Simulation summary

* monoclinic Ni₅Ir(0 1 0) surface (Cm), t_film = 5.1 Å: PBEsol average DOS within approximately ±0.2 eV of the Fermi level 1.891 states/eV per atom, spin polarisation of the electronic states near the Fermi level -58.24 %, max. atomic spin moment ms 0.915 μ_B
* Ga7As2Sb5 (I-4m2), Sn substituting for Sb (site 3 of 3), 1 in 10: MACE-MPA-0 (machine-learned potential) substitutional energy 0.52 eV
* Nb3WSe8, neutral Nb vacancy (site 1 of 3) in a sheet, 36-atom cell: PBEsol average DOS within approximately ±0.4 eV of the Fermi level 0.538 states/eV per atom
* Ga2SiS (I-42d), In substituting for Ga, 1 in 20: PBEsol substitutional energy 0.35 eV
* monoclinic SbAlTe₃ (P2₁/m): HSE12s calculated Eg^dir 0.237 eV
* Zr3Zn3N (Fd-3m), As substituting for Zn (6-fold site), 1 in 12: r2SCAN average DOS within approximately ±0.4 eV of the Fermi level 0.561 states/eV per atom
* monoclinic Cr₂Tl₄F₂I₃Cl₃ (C2): HISS max. atomic spin moment ms 3.360 μ_B
* monoclinic MnCu₄Te₃Se (Cm): PBEsol enthalpy of formation -0.08 eV atom⁻¹
* La3RhIn3Si2 (P31m), neutral In-on-La antisite, 27-atom cell, from the pure elements: HSE06 (remark: doubtful: it includes the strain energy of another functional's geometry) energy of formation 2.55 eV
* tetragonal GaNa₃I₄(1 0 0) surface (I4/mmm), t_film = 12.8 Å: r2SCAN E_surf 0.12 J/m^2
* rhombohedral ordered In₀.₆Ga₀.₄N (R3m), neutral Ga_In center (site 2 of 3), 30-atom supercell: r2SCAN average outward movement of the atoms coordinating the defect site -0.157 Å, maximum host-atom displacement 0.172 Å
* tetragonal Cu₂AgPt (I4/mmm): MACE-MPA-0 (machine-learned potential) stiffness matrix element C44 84.62 GPa, VRH Poisson's ratio 0.360, speed of sound (longitudinal, polycrystalline) 3.979 km/s, transverse wave speed cT in a polycrystalline solid 1.863 km/s, Debye temperature from elastic wave velocities 256.7 K